{"compound": "Mn at the Σ5 (210)[001] symmetric tilt grain boundary in bcc Mo", "system": "substituting for Mo 0.3 Å from the boundary plane, one solute atom per 0.89 nm²", "method": "r²SCAN", "remark": "this method missed its lab check", "E_seg relative to a substitutional site in bulk Mo (negative if bound) [eV]": -0.41}
{"compound": "Zn at the coincidence boundary between Mo (001) and TiN (001)", "system": "substituting at the Mo site of greatest compression, areal density one solute per 0.79 nm², 8:9 cell matching, rotation angle 45°, TiN in-plane strains of -0.7% and -0.7%", "method": "r²SCAN", "remark": "not checked against measurements; an idealized interface, with no sites tried inside the TiN", "E_seg relative to a substitutional site in bulk Mo (negative if bound) [eV]": -0.16}